At the DFT (PBEsol) level, NiAs-type MoN (uniaxial strain ∥ [0001]: +0.5%) shows a mean transverse strain of -0.154 %. At the DFT (PBEsol) level, tetragonal Ba3HfSn2O9 (barium hafnium tin oxide) [P4/mmm, tetragonal] (uniaxial strain ∥ [110]: -1%) shows a mean transverse strain of 0.250 %. According to DFT (PBEsol), hexagonal HgS (mercury sulfide) [P6_3mc, hexagonal] (uniaxial strain ∥ [11-20]: -2%) has a mean transverse strain of 0.743 %. At the DFT (PBE) level, rhombohedral ZnSiS3 [R3c, rhombohedral] (uniaxial strain ∥ [0001]: +2%) shows a mean transverse strain of -0.287 %. At the PBE+D3(BJ) level, Mg3H4O5 [P-3m1] (+2.4% uniaxial strain along [1-100]) shows a mean transverse strain of -0.445 %. At the DFT (r2SCAN) level, tetragonal Li-La-Bi compound LiLaBi2 [P4/nmm, tetragonal] (uniaxial strain ∥ [110]: +1.5%) shows a mean transverse strain of -0.598 %. According to DFT (PBEsol), BaSi2 [P6/mmm] (+1% uniaxial strain along [1-100]) has a mean transverse strain of -0.382 %. According to DFT (PBEsol), SnGe6Si [P3m1] (-1.5% uniaxial strain along [0001]) has a mean transverse strain of 0.274 %. At the DFT (PBEsol) level, tetragonal Co-Ni-Cu compound CoNi6Cu [P4/mmm, tetragonal] (uniaxial strain ∥ [001]: -1.6%) (remark: doubtful) shows a mean transverse strain of 0.601 %. According to PBE+D3(BJ), trigonal TiSeS [P-3m1, trigonal] (uniaxial strain ∥ [11-20]: +0.8%) has a mean transverse strain of -0.148 %. According to DFT (PBE), rhombohedral ordered Hf0.4Zr0.6N [R-3m, rhombohedral] (uniaxial strain ∥ [010]: -0.5%) has a mean transverse strain of 0.122 %. At the DFT (PBE) level, tetragonal ordered MgSn0.5Si0.5N2 [I-4, tetragonal] (uniaxial strain ∥ [001]: -0.8%) shows a mean transverse strain of 0.313 %.